Computed values

HfPtS3Se in Pm, No. 6 / HSE03 / theoretical smallest direct gap 1.615 eV / hole mass (harmonic mean over directions) 0.900 m_e
Cs2CuAuCl6 in I4/mmm, No. 139, (100)-oriented surface, thickness t = 14.2 Å / HSE / electron affinity 4.87 eV
SrY4Se5 in C2/m, No. 12, (110)-oriented surface, thickness t = 7.7 Å / GGA-PBEsol / theoretical band gap 0.00 eV
La2ZnCrO6 in R-3, No. 148, (11-20)-oriented surface, thickness t = 8.3 Å / GGA-PBEsol / surface energy 0.99 J/m2